DFT results

compound; space group; case; theory; remark; result
wurtzite AlN; P63mc; P on N's site, charge +3, spin 1/2, about C1 symmetry, nucleus: P with 1 N at 1.78 Å and 4 Al at 2.22 to 2.51 Å, part of the defect and with the most spin; DD-PBE0 on HSE06 geometries; a lower, rearranged state exists; atomic spin population (Voronoi partitioning) 0.525 electrons
zinc-blende Si0.5Ge0.5; -; vacancy–B complex (V_Si–B_Ge), an ordered alloy, charge 0, spin 1/2, about Cs symmetry, nucleus: Si with 4 Ge at 2.40 to 2.41 Å, 2.4 Å from the atom with the most spin, mean of 2 alike; PBEsol on HSE06 geometries; -; atomic spin population (Voronoi partitioning) 0.040 electrons
4H-CSi; -; vacancy–P complex (V_Si–P_Si), 4H polytype, charge -1, spin 1, on the hexagonal site of Si and the quasi-cubic site of Si, about Cs symmetry, nucleus: Si with 4 C at 1.83 to 1.90 Å, 1.83 Å from the atom with the most spin, mean of 2 alike; PBEsol on HSE06 geometries; -; atomic spin population (Voronoi partitioning) 0.011 electrons
diamond cubic Si; Fd-3m, #227; F–vacancy complex (F_i–V_Si), charge 0, spin 1/2, about Cs symmetry, nucleus: F with 1 Si at 1.64 Å, part of the defect, 2.88 Å from the atom with the most spin; DFT-HSE06; -; "atomic spin population (Voronoi partitioning) 0.040 electrons; site-projected net spin of s character (PAW sphere) 0.001 electrons; atomic p spin population ρp (PAW sphere) 0.008 electrons"
monoclinic InGaZnO4 (indium gallium zinc oxide); P2/m, #10; Os substitutional on Ga (Os_Ga), Ga and Zn ordered in rows, charge +2, spin 1/2, about Cs symmetry, nucleus: In with 6 O at 2.13 to 2.26 Å, 3.68 Å from the atom with the most spin, mean of 2 alike; PBEsol on HSE06 geometries; -; atomic spin population (Voronoi partitioning) 0.003 electrons
alpha-quartz SiO2; P3221; Y on Si's site, charge 0, spin 1/2, about C1 symmetry, nucleus: Y with 6 O at 2.02 to 2.88 Å, part of the defect, 2.59 Å from the atom with the most spin; DD-PBE0 on HSE06 geometries; -; atomic spin population (Voronoi partitioning) -0.004 electrons
β-N4Si3; P63/m, #176; C–B complex (C_N–B_Si), charge -1, spin 1/2, on the N site with 3 Si at a mean 1.73 Å, about Cs symmetry, nucleus: Si with 4 N at 1.71 to 1.75 Å, 4.1 Å from the atom with the most spin, mean of 2 alike; DD-PBE0 on HSE06 geometries; -; atomic spin population (Voronoi partitioning) 0.002 electrons
monoclinic HfO2; -; Ti interstitial defect (Ti_i), charge -1, spin 1/2, about C1 symmetry, nucleus: Hf with 7 O at 2.03 to 2.25 Å, 5.15 Å from the atom with the most spin; DFT-HSE06; -; "atomic spin population (Voronoi partitioning) 0.007 electrons; d-orbital spin population in the atom's PAW sphere 0.007 electrons"
sinoite (N2OSi2); -; H–Al complex (H_i–Al_Si), charge +1, spin 1/2, about C1 symmetry, nucleus: Si with 1 O at 1.61 Å and 3 N at 1.70 to 1.77 Å, 1.77 Å from the atom with the most spin; DD-PBE0 on HSE06 geometries; -; atomic spin population (Voronoi partitioning) -0.004 electrons
zinc-blende AsGa; -; vacancy on the As sublattice (V_As), charge 0, spin 1/2, about Cs symmetry, nucleus: Ga with 3 As at 2.48 to 2.49 Å, with the most spin; DFT-HSE06; this charge is never the stable one; "atomic spin population (Voronoi partitioning) 0.406 electrons; site-projected net spin of s character (PAW sphere) 0.133 electrons; atomic p spin population ρp (PAW sphere) 0.172 electrons; d-orbital spin population in the atom's PAW sphere -0.001 electrons"
rutile SnO2; P42/mnm; Ga on Sn's site, charge +1, spin 1, about C2v symmetry, nucleus: Sn with 6 O at 2.06 to 2.07 Å, 4.68 Å from the atom with the most spin, mean of 2 alike; DFT-HSE06; -; atomic spin population (Voronoi partitioning) 0.000 electrons
beta-Ga2O3; -; O–O complex (O_i–O_i), charge -1, spin 1/2, about Ci symmetry, nucleus: Ga with 5 O at 1.84 to 1.98 Å, 1.97 Å from the atom with the most spin, mean of 2 alike; DFT-HSE06; this charge is never the stable one; "atomic spin population (Voronoi partitioning) -0.004 electrons; site-projected net spin of s character (PAW sphere) -0.002 electrons; atomic p spin population ρp (PAW sphere) -0.004 electrons"